Simulation summary

Within DFT-PBEsol, the band of the antisymmetric Ge-H stretch of GeH3 bonded to Si (mixed with the antisymmetric Ge-H stretch of GeH3 bonded to Ge; 2 modes per cell) at the reacting site after the step Ge2H6(g) → GeH3* + GeH3* (at the two atoms of one dimer (bare Si and bare Ge)) on (001) face of silicon (2×1 structure, rest of the surface covered with H) (2.4 nm² supercell) (remark: the product may have lower forms) is found to have a harmonic vibrational frequency (intensity-weighted average) of 2078 cm⁻¹.
Within DFT-PBEsol, the band of the bend of CH bonded to two C and Hf (mixed with the C-C stretch of CH bonded to two C and Hf; the 4th highest in wavenumber of 6 such; 2 modes per cell) at the reacting site after the step O-H* + (O)2Hf(C5H5)(NMe2)* → (O)3Hf(C5H5)* + HNMe2 (earlier: HfCp(NMe2)3 binds at O-H and loses NMe2 as HNMe2, then the grafted group loses NMe2 as HNMe2 to another O-H) on a-SiO$_{2}$ with 4.1 surface OH sites per nm² (1.5 nm² supercell) (remark: such values missed their lab check in r2SCAN+rVV10; one small patch, and a learned potential made the glass; the product may have lower forms) is found to have a harmonic vibrational frequency (intensity-weighted average) of 1010 cm⁻¹.
Within DFT (r2SCAN), an In atom (neighbours O at 2.12, 2.18, 2.21, 2.25 and 2.26 Å; H at 1.95 Å; nearest metal In at 3.10 Å; 1.95 Å from the defect) at an O vacancy holding one H (charge +1; as H on metal; the missing O was bonded to 4 In; nearest metals In at 2.0 Å, In at 2.0 Å, In at 2.3 Å, In at 3.6 Å and In at 3.6 Å) in amorphous In-Ga-Zn oxide (In:Ga:Zn = 5:1:3) (remark: not checked against measurements; a learned potential made the glass; without the cell's charged background, about 0.2 eV higher per unit of positive charge; with the core hole its sign may differ) is found to have an initial-state chemical shift of the In 1s binding energy from its mean in the defect-free film of 0.39 eV and a defect-induced initial-state shift in the In 1s binding energy of the same atom of 0.47 eV.
Within r2SCAN-D4//ωB97X-D3(BJ), the reactant-side complex (gas-phase ligand exchange, Ta(CH$_{3}$)Cl$_{4}$ + Al(CH$_{3}$)$_{3}$ → Ta(CH$_{3}$)$_{2}$Cl$_{3}$ + Al(CH$_{3}$)$_{2}$Cl) (S = 0) (remark: not checked against measurements) is found to have an enthalpy change from the free reactants at 298 K of -26.4 kJ/mol.
The reaction Al-O + H2O → Al-OH + H-O of one molecule with one Al-O bond in LaAlO$_{3}$ in non-crystalline form (at one 1.75 Å bond picked as typical, with the attacked Al bonded to 4 O, and the leaving O to 2 Al and 2 La at angles of 85°, 121° and 126° to the bond, at the transition state) was studied in r2SCAN+rVV10 (remark: a learned potential made the glass; other bonds change too), where its partial charge of the attacked aluminum from Bader analysis equals 2.50 e, its net Bader charge on the departing O equals -1.50 e, its atoms-in-molecules (AIM) net charge of the molecule's oxygen equals -1.43 e and its net atomic charge of the transferred H from Bader analysis equals 0.63 e.
An In atom (bonded to 5 O at 2.03 to 2.31 Å) in am-In$_{2}$O$_{3}$ (non-defective cell, melt-quench realization 6) was studied in DFT (r2SCAN) (remark: such values missed their lab check, which had only other elements; a learned potential made the glass; the sign means little, as η is near 1), where its ¹¹⁵In quadrupole coupling C_Q (eQV_zz/h) equals -162 MHz and its electric-field-gradient (EFG) asymmetry η equals 0.99.
Within binary-encounter-Bethe (BEB) theory on G0W0 levels//ωB97X-D3(BJ), gaseous Zr(SiH3)Cl3 (name: trichloro(silyl)zirconium) (remark: not checked against measurements) is found to have a total ionization cross section at an incident electron energy of 10 eV of 0.0527 Å², a total ionization cross section at an incident electron energy of 12 eV of 0.430 Å², a total ionization cross section at an incident electron energy of 15 eV of 3.09 Å², a total ionization cross section at an incident electron energy of 20 eV of 8.10 Å², a total ionization cross section at an incident electron energy of 30 eV of 14.3 Å² and a total ionization cross section at an incident electron energy of 50 eV of 18.6 Å².
Within PBEsol + Kubo-Greenwood, Mg randomly substituted for Al in copper dialuminide (CuAl$_{2}$) (space group I4/mcm) (Al-site fraction 18%, overall site fraction 11.9/100, no phonons, direction-averaged) is found to have a residual electrical resistivity of 19.8 uOhm cm and a ratio of residual resistivity ρ$_{0}$ to defect content of 1.7 μΩ cm per % of sites.
the transition state for the gas-phase protolysis reaction WBr₂F₃ + HF → WBrF₄ + HBr (doublet path) was studied in ωB97X-D3(BJ), where its magnitude of the imaginary wavenumber equals 672 cm⁻¹, its Hirshfeld charge of the first reactant fragment equals 0.05 e and its excess of spin-up over spin-down electrons on the first reactant's atoms equals 0.96.
Within HSE06 on r2SCAN geometries, an O atom (bonded to 3 In at 2.02 to 2.11 Å) in amorphous oxide with a metal composition of In:Ga:Zn = 3:1:1 (non-defective cell, melt-quench realization 7) (remark: such values missed their lab check; a learned potential made the glass) is found to have a nuclear quadrupole coupling constant C_Q of ¹⁷O of 5.32 MHz.
An O atom (bonded to 1 In and 3 Zn; 3.02 Å from the defect) at an O vacancy holding one H (charge -1; as H on metal; the missing O was bonded to 4 Zn; nearest metals Zn at 1.8 Å, Zn at 1.8 Å, Zn at 2.0 Å, Zn at 2.1 Å and Zn at 2.9 Å) in amorphous In-Zn-O with In:Zn = 1:2 was studied in DFT (r2SCAN) (remark: such values missed their lab check; a learned potential made the glass; it may ionize in a larger cell; metals trap two of the electrons, and in HSE06 such forms are almost never as stable as charge +1), where its nuclear quadrupole coupling constant C_Q of ¹⁷O equals 1.38 MHz and its electric-field-gradient (EFG) asymmetry η equals 0.76.
Within hybrid DFT (HSE06), Mg on Si's site next to vanadium (V, which isn't a vacancy) on Si's site in 4H-SiC (space group P63mc) (4H polytype, charge -2, spin 1/2, on the quasi-cubic site of Si and the quasi-cubic site of Si, about C1 symmetry, nucleus: Si with 4 C at 1.81 to 1.91 Å, 3.1 Å from the atom with the most spin) (remark: the isotropic part lacks core polarization) is found to have an isotropic part of the ²⁹Si hyperfine tensor of -24.0 MHz and a ²⁹Si anisotropic hyperfine parameter b (with A∥ = a + 2b) of -1.32 MHz.
Within harmonic transition-state theory on rev-vdW-DF2, the reaction Si2H6* + Cl* → SiH3SiH2* + HCl* on Ru/Si-terminated CsCl-type RuSi(110) precovered with 7.2 Cl per nm² (0.97 nm² surface supercell) (remark: this method missed its lab check on clean surfaces' barriers; the surface itself rearranges; the layer rearranges into a higher form than its reference, and a lower one may exist; the barrier may be far too high, as the path may not begin at the reactant's lowest pose) is found to have a log10 of the forward rate constant in site⁻¹ s⁻¹ at 200 °C and unit coverages of -0.9, a log10 of the forward rate constant in site⁻¹ s⁻¹ at 300 °C and unit coverages of 1.8 and a log10 of the forward rate constant in site⁻¹ s⁻¹ at 400 °C and unit coverages of 3.7.
Within r2SCAN on HSE06 geometries, a germanium-for-yttrium substitution in bixbyite yttrium sesquioxide (charge 0, spin 1/2, on the Y site with 6 O at a mean 2.28 Å, about C3 symmetry, nucleus: Y with 6 O at 2.18 to 2.36 Å, 4.22 Å from the atom with the most spin, mean of 3 alike) (remark: this charge is never the stable one; the isotropic part lacks core polarization) is found to have an isotropic HFCC of ⁸⁹Y of -0.28 MHz and an anisotropic ⁸⁹Y hyperfine parameter b (A∥ = a + 2b) of -0.10 MHz.
Within RPBE on rescaled r2SCAN geometries, a free-standing 0.64 nm thick (11-20) film of Al3Ir (space group P63/mmc) (3 atomic layers) (remark: not checked against measurements) is found to have a formation energy per atom relative to the parent bulk crystal at 0 K of 0.364 eV per atom and an excess energy normalized by the nominal surface area at 0 K of 1.19 J/m^2.
Mg on Al's site in Ru2Al3 (space group I4/mmm) (the lowest of the inequivalent sites, rich limits set by the pure elements or spontaneous vacancies, ignoring other compounds) was studied in RPBE on r2SCAN geometries (remark: not checked against measurements), where its solution energy of Mg under Ru-rich conditions, relative to bulk Mg equals 0.21 eV and its solution energy of Mg under Al-rich conditions, relative to bulk Mg equals 1.33 eV.
Within HSE06+rVV10 on r2SCAN+rVV10 geometries, one In atom adsorbed on 4% biaxially tensile-strained free-standing monolayer h-BN with a single B vacancy (remark: not checked against measurements; leaving the opening costs more) is found to have an out-of-plane migration barrier through the layer from the landing site of 0.17 eV.
two H trapped at one O vacancy in amorphous Ga–Zn–O with an Ga:Zn cation ratio of 5:1 was studied in hybrid DFT (HSE06) (remark: a learned potential made the glass; not checked against measurements), where its site-to-site SD of min. single-hop barrier (2 metal-bound H → H$_{2}$, charge 0) equals 0.22 eV.
Within binary-encounter-Bethe (BEB) theory on G0W0 levels//ωB97X-D3(BJ), gaseous WO(NH2) (name: amidooxotungsten) (remark: not checked against measurements) is found to have a maximum of the total ionization cross section σ$_{ion}$(E) for electron collisions of 10.2 Å² and an electron impact energy at maximum σ$_{ion}$ of 74 eV.
An interstitial nitrogen atom in osmium (Os) (space group P6$_{3}$/mmc) (lowest-energy site, N coordinated by 4 Os) was studied in DFT (r2SCAN), where its Bader charge on N equals -1.01 e and its nitrogen atomic volume V from Bader partitioning equals 7.0 Å3.
a free-standing (001) film of 6 cation layers cut from polar orthorhombic (Pca21) ZrO2 (polar axis c, 1×2 cell, with 2 × (OH⁻ added on the positive face and H⁺ added on the negative face), doped with 1 N for O and 1 F for O per 53 Å² cell, dopants in the outermost cation layer at the polarization's negative face) was studied in r2SCAN+rVV10 (remark: not checked against measurements), where its E$_{sol}$(N), HF and NH$_{3}$ consumed, H$_{2}$O released equals 0.154 eV per N.
Within ωB97X-D3(BJ), the product complex of the gas-phase protolysis MoCp2Cl2 + HI → MoCp2ClI + HCl (S = 0) is found to have a ΔS(298 K, 1 bar) relative to separated reactants of -144.9 J/(mol K) and a Hirshfeld charge of the first reactant fragment of 0.13 e.
An O atom (of a hydroxyl; neighbours Zn at 1.97 Å (which has 3 O), In at 2.13 Å (6 O), In at 2.36 Å (6 O); H at 1.048 Å; 1.05 Å from the defect) at interstitial H (charge -1; as a hydroxyl; nearest metals Zn at 2.4 Å, In at 2.6 Å, In at 2.6 Å, In at 2.7 Å and In at 2.9 Å) in amorphous In-Zn-O with In:Zn = 5:1 was studied in r2SCAN ΔSCF (remark: a learned potential made the glass; metals trap two of the electrons, and in HSE06 such forms are almost never as stable as charge +1; includes a lasting rearrangement of the glass; without the cell's charged background, about 0.2 eV higher per unit of positive charge), where its E$_{B}$(O 1s) − ⟨E$_{B}$(O 1s, defect-free film)⟩ equals 0.42 eV.
Within rev-vdW-DF2, a single F adatom on a free-standing 2H WS$_{2}$ monolayer with 2% in-plane biaxial compression (remark: not checked against measurements) is found to have a neutral defect formation energy referenced to F$_{2}$ gas of -0.47 eV.